DFT results

According to HISS, CaTi₂O₄ (Cmcm, no. 63) has a density of states within about 0.4 eV of the Fermi level of 0.005 states/eV per atom.